Calculated properties

Crystal & Space group & Case & Functional & Result \\
\hline
Be2PtPd & P4/mmm & spin-orbit: if heavy & the Boltzmann equation for a metal (on r²SCAN's electron-phonon coupling, with PBEsol's spin-orbit correction) & intrinsic (phonon-limited) resistivity ρe-ph at room temperature (r²SCAN plus SOC correction, if any) 7.84 uOhm cm; phonon-limited resistivity at room temperature along the most conductive direction (r2SCAN, with any spin-orbit correction) 7.24 uOhm cm; ρ_max/ρ_min over directions (r2SCAN, SOC-corrected where applicable) 1.13; electron λ_mfp (300 K, r2SCAN, any SOC correction applied) 18.3 nm; Drude relaxation time at room temperature (r2SCAN, with any spin-orbit correction) 13.8 fs; line resistivity at 8 nm linewidth and 300 K (square cross-section, r2SCAN with any spin-orbit coupling correction) 18.7 uOhm cm \\
Al4OsMo2B2 & Cmmm & spin-orbit: if heavy & the Boltzmann equation for a metal (on r²SCAN's electron-phonon coupling, with PBEsol's spin-orbit correction) & intrinsic (phonon-limited) resistivity ρe-ph at room temperature (r²SCAN plus SOC correction, if any) 39.10 uOhm cm; e-ph-limited resistivity at room temperature, minimised over current direction 22.06 uOhm cm; ratio of the largest to the smallest principal resistivity 11.28; electron λ_mfp (300 K, r2SCAN, any SOC correction applied) 10.8 nm; Drude relaxation time at room temperature (r2SCAN, with any spin-orbit correction) 21.5 fs; line resistivity at 8 nm linewidth and 300 K (square cross-section, r2SCAN with any spin-orbit coupling correction) 38.6 uOhm cm \\
AlGa2Ni3 & P6/mmm & spin-orbit: if heavy & phonons alone in r²SCAN, at 300 K & intrinsic (phonon-limited) resistivity ρe-ph at room temperature (r²SCAN plus SOC correction, if any) 6.96 uOhm cm; electron λ_mfp (300 K, r2SCAN, any SOC correction applied) 16.7 nm \\
hexagonal OsB & - & spin-orbit: if heavy & the Boltzmann equation for a metal (on r²SCAN's electron-phonon coupling, with PBEsol's spin-orbit correction) & intrinsic (phonon-limited) resistivity ρe-ph at room temperature (r²SCAN plus SOC correction, if any) 7.98 uOhm cm; phonon-limited resistivity at room temperature along the most conductive direction (r2SCAN, with any spin-orbit correction) 6.68 uOhm cm; ρ_max/ρ_min over directions (r2SCAN, SOC-corrected where applicable) 1.95; electron λ_mfp (300 K, r2SCAN, any SOC correction applied) 13.4 nm; Drude relaxation time at room temperature (r2SCAN, with any spin-orbit correction) 14.5 fs; electrical resistivity of a square nanowire 8 nm wide at room temperature 13.9 uOhm cm \\
ThYSbAs & R3m & spin-orbit: if heavy & the Boltzmann equation for a metal (on r²SCAN's electron-phonon coupling, with PBEsol's spin-orbit correction) & intrinsic (phonon-limited) resistivity ρe-ph at room temperature (r²SCAN plus SOC correction, if any) 29.33 uOhm cm; phonon-limited resistivity at room temperature along the most conductive direction (r2SCAN, with any spin-orbit correction) 27.78 uOhm cm; ρ_max/ρ_min over directions (r2SCAN, SOC-corrected where applicable) 1.09; electron λ_mfp (300 K, r2SCAN, any SOC correction applied) 7.3 nm; τ_Drude(300 K) 11.4 fs; line resistivity at 8 nm linewidth and 300 K (square cross-section, r2SCAN with any spin-orbit coupling correction) 58.2 uOhm cm \\
In3ScNa2Te6 & P-3m1 & spin-orbit: if heavy & the Boltzmann equation for a metal (on r²SCAN's electron-phonon coupling, with PBEsol's spin-orbit correction) & intrinsic (phonon-limited) resistivity ρe-ph at room temperature (r²SCAN plus SOC correction, if any) 63.40 uOhm cm; e-ph-limited resistivity at room temperature, minimised over current direction 42.73 uOhm cm; ratio of the largest to the smallest principal resistivity 46.14; electron λ_mfp (300 K, r2SCAN, any SOC correction applied) 9.9 nm; Drude relaxation time at room temperature (r2SCAN, with any spin-orbit correction) 10.8 fs; line resistivity at 8 nm linewidth and 300 K (square cross-section, r2SCAN with any spin-orbit coupling correction) 67.2 uOhm cm \\
Sc4O5 & I4/m & spin-orbit: if heavy & phonons alone in r²SCAN, at 300 K & intrinsic (phonon-limited) resistivity ρe-ph at room temperature (r²SCAN plus SOC correction, if any) 29.95 uOhm cm; electron λ_mfp (300 K, r2SCAN, any SOC correction applied) 5.1 nm \\
In4AsSe & P-3m1 & spin-orbit: if heavy & phonons alone in r²SCAN, at 300 K & intrinsic (phonon-limited) resistivity ρe-ph at room temperature (r²SCAN plus SOC correction, if any) 26.60 uOhm cm; electron λ_mfp (300 K, r2SCAN, any SOC correction applied) 8.7 nm \\
Zr2ScB2N2 & R-3m & spin-orbit: if heavy & phonons alone in r²SCAN, at 300 K & intrinsic (phonon-limited) resistivity ρe-ph at room temperature (r²SCAN plus SOC correction, if any) 19.84 uOhm cm; electron λ_mfp (300 K, r2SCAN, any SOC correction applied) 13.9 nm \\
CuNi4Co3Si16 & R-3m & spin-orbit: if heavy & phonons alone in r²SCAN, at 300 K & intrinsic (phonon-limited) resistivity ρe-ph at room temperature (r²SCAN plus SOC correction, if any) 9.81 uOhm cm; electron mean free path at room temperature 25.1 nm \\
Ga3PdLa3Si2 & P-62m & spin-orbit: if heavy & phonons alone in r²SCAN, at 300 K & intrinsic (phonon-limited) resistivity ρe-ph at room temperature (r²SCAN plus SOC correction, if any) 139.76 uOhm cm; electron λ_mfp (300 K, r2SCAN, any SOC correction applied) 2.9 nm \\
MnP-type NiGe & - & spin-orbit: if heavy & phonons alone in r²SCAN, at 300 K & intrinsic (phonon-limited) resistivity ρe-ph at room temperature (r²SCAN plus SOC correction, if any) 10.84 uOhm cm; electron λ_mfp (300 K, r2SCAN, any SOC correction applied) 13.0 nm \\